Calculated properties

Crystal & Symmetry & Case & Theory & Remark & Result \\
\hline
monoclinic HfO2 & P21/c & Ba on Hf's site next to Nb on Hf's site, charge -2, spin 1/2, about C1 symmetry, nucleus: O with 1 Nb at 1.92 Å, 1 Hf at 1.98 Å and 1 Ba at 2.37 Å, 1.92 Å from the atom with the most spin & hybrid DFT (HSE06) & - & ¹⁷O isotropic hyperfine coupling constant 2.79 MHz; uniaxial hyperfine constant b of the oxygen-17 nucleus (A∥ = a + 2b) -1.50 MHz; oxygen-17 quadrupole coupling constant (QCC) 2.75 MHz; asymmetry parameter η 0.39; site spin magnetisation (Voronoi-cell integration) 0.006 electrons; local p-channel spin population (PAW-sphere projection) -0.009 electrons \\
alpha-Al2O3 & R-3c & F on O's site next to Ge on Al's site, charge -1, spin 1/2, about C1 symmetry, nucleus: O with 3 Al at 1.77 to 1.87 Å, 2.72 Å from the atom with the most spin & PBEsol on HSE06 geometries & this charge is never the stable one & ¹⁷O isotropic hyperfine coupling constant -37.9 MHz; uniaxial hyperfine constant b of the oxygen-17 nucleus (A∥ = a + 2b) -5.06 MHz; oxygen-17 quadrupole coupling constant (QCC) 3.16 MHz; site spin magnetisation (Voronoi-cell integration) 0.046 electrons \\